With HSE06 hybrid DFT, we obtain for ordered In₀.₅GaAl₁.₅As₂Bi (Cm) a volume of 26.5 Å3/atom.
With DFT (PBEsol), we obtain for NaAu₂AlF₆ (R-3) a volume of 12.9 Å3/atom.
With r2SCAN meta-GGA, we obtain for Li3MoO3F3 (R3) an a of 5.041 Å, a cell length c of 13.87 Å, a mass per unit volume of 3.621 g/cm^3, a mean distance to the closest neighbouring atom of 1.883 Å, a minimum first-shell distance around F of 1.956 Å and a longest F–X distance (X = first-shell neighbor) of 2.130 Å.
With ωB97X, we obtain for NaMgBN₂ (I-4m2) (-2.25% uniaxial strain along [001]) a calculated E_gap of 7.29 eV.
With DFT-LDA, we obtain for RbNaS (P4/nmm) (+0.5% uniaxial strain along [001]) a strain energy per atom of 0.052 meV per atom and a uniaxial stress (+ tensile, − compressive) of 0.129 GPa.
With PET-OMat-S (machine-learned potential), we obtain for ZnHfN₂ (I-42d) an E_f of -0.98 eV per atom.
Calculations on AuAlS2 (R-3m) with rev-vdW-DF2 yield a stiffness matrix element C13 of 49.33 GPa, a stiffness matrix element C33 of 329.4 GPa, a stiffness matrix element C44 of 11.79 GPa, a νH of 0.338, a speed of sound (longitudinal, polycrystalline) of 4.460 km/s and a transverse elastic wave velocity in the polycrystal of 2.205 km/s.
Calculations on MgRuSn₂O₆ (C2/m) with DFT (PBEsol) yield an E_f of -1.50 eV per atom.